First-principles data

optB88-vdW predicts that ferroelectric lithium niobate has a calculated energy gap of 3.54 eV. Measurements on LiNbO3 (R3c) find a band gap of 4.0 eV (approximate).
HSE06 gives monoclinic Lu$_{3}$YO$_{6}$ (Pm, #6) a calculated energy gap of 5.80 eV.
PBEsol predicts that orthorhombic WTi$_{2}$VO$_{8}$ (C222, #21) has a calculated energy gap of 0.00 eV.
HSE06@PBE predicts that In2AlGaSe2Te2 (Pm) has a calculated energy gap of 0.84 eV.